First-principles data

Q: What does r²SCAN give for the (100) facet of orthorhombic AgW$_{7}$ (space group Cmmm) (slab thickness = 7.9 Å)?
A: The mean density of states in a window of roughly ±0.2 eV centred on E$_{F}$ is 0.703 states/eV per atom.

Task: estimate the MVS result for the (110) facet of tetragonal InLaMgSr (space group P4mm) (slab thickness = 11.1 Å).
Answer: mean density of states in a window of roughly ±0.2 eV centred on E$_{F}$ 0.877 states/eV per atom

Task: estimate the optPBE-vdW result for a (110) thin film of Cu$_{4}$RuY$_{5}$ (roughly 7 Å in thickness, outermost Cu sites occupied by Au).
Answer: mean density of states in a window of roughly ±0.2 eV centred on E$_{F}$ 0.818 states/eV per atom

Task: estimate the r2SCAN+SOC result for the (10$\bar{1}$1) facet of rhombohedral Cu$_{2}$YMg$_{4}$ (space group R$\bar{3}$m) (slab thickness = 8.1 Å).
Answer: mean density of states in a window of roughly ±0.2 eV centred on E$_{F}$ 0.548 states/eV per atom